{"compound": "monoclinic zirconia", "space_group": "P21/c, #14", "system": "chlorine substituting for oxygen next to gallium substituting for zirconium, charge +1, spin 1/2, on the O site with 3 Zr at a mean 2.09 Å, about C1 symmetry, nucleus: Cl with 1 Ga at 2.34 Å and 2 Zr at 2.50 to 2.62 Å, part of the defect, 2.87 Å from the atom with the most spin", "method": "DD-PBE0 on HSE06 geometries", "remark": "this charge is never the stable one; the isotropic part lacks core polarization", "a_iso(³⁵Cl) [MHz]": 2.91, "axial part b of the chlorine-35 hyperfine interaction (where A∥ = a + 2b) [MHz]": 3.66}